Task: estimate the rev-vdW-DF2 result for PbZnSSe (space group P3m1).
Answer: calculated E_g 0.3 eV